tetragonal Zn4Mg8Sr [I4/mmm, tetragonal], neutral N at an interstitial site (N(i)), 52 atoms per supercell by DFT-LDA -> average DOS within approximately ±0.4 eV of the Fermi level 0.401 states/eV per atom
B-Ta2O5, (001) face, 13.4 Å thin film by SG4 -> electron affinity 5.57 eV [measured: Ta2O5 (phase not stated): electron affinity 3.3 eV]
PbGe3SSe3 [Cm] by HISS -> calculated band gap 0.63 eV
Co4Ga3Ge [P4/mmm], (110) surface, 6.0 Å film by HSE06 hybrid DFT -> calculated band gap 0.00 eV
triclinic CaGe2O5, Hf dopant on a Ca site (Hf(Ca)), 1/4 substitution by HSE06 hybrid DFT -> cell parameter a 5.358 angstrom, unit-cell parameter b 5.782 angstrom, unit-cell edge length c 6.862 angstrom, avg. dopant–NN distance (8 neighbors) 2.299 angstrom, per-atom volume change ΔV/V0 1.596 %
orthorhombic Al4RuOs [Pmc21, orthorhombic] by DFT-LDA (remark: doubtful: it includes the strain energy of another functional's geometry) -> heat of formation -0.50 eV atom⁻¹
orthorhombic In6P2As3Sb [Pmm2, orthorhombic] by r2SCAN meta-GGA -> cell parameter a 4.317 angstrom, unit-cell parameter b 13.01 angstrom, unit-cell edge length c 6.110 angstrom
tetragonal Pt4La4Sr [I4/m, tetragonal] by r2SCAN meta-GGA -> cell parameter a 9.664 angstrom, unit-cell edge length c 5.930 angstrom, calculated density 8.537 g/cm^3, average distance from each atom to its closest neighbor 2.941 angstrom, minimum distance between any two atoms 2.915 angstrom